crystal  symmetry  system  theory  theoretical band-gap energy [eV]
Na2HfWO6  R-3, no. 148  -  SCAN  2.90
GaAlN2  P4/mmm, no. 123  -  SCAN0  3.56
FeTaO4  I-4m2  -2.4% biaxial strain in the (001) plane  PBEsol+U  2.07
InGaBAlP4  Pm, no. 6  -2.4% uniaxial strain along [001]  RS-DDH  1.17
CsLiI2  P4/nmm, no. 129  -  DD-r2SCANH  5.89
ZrRuAl2  F-43m  -  HSE  0.65
Cs2La2SSe3  P3m1, no. 156  +1.5% biaxial strain in the (0001) plane, other dimensions held  HSE  3.09
SbNS2F6  C2/m, no. 12  -  rVV10  2.40
Pd2InAl  Fm-3m  -  HSE  0.00
Cd4Hg2STe5  P3m1  -  TASK  0.20
BaCaMg  I4mm, no. 107  +1% biaxial strain in the (110) plane  HSE  0.00
FrK2H3  P-3m1, no. 164  -  WC  2.18